Simulation summary

[PBEsol] Ba3GeS2O3 (#160) (remark: doubtful: the cell and its end members may not have kept one structure): excess enthalpy over a mechanical mixture of P-43m Ba3GeO5 and P-43m Ba3GeS5 = 28.59 meV atom⁻¹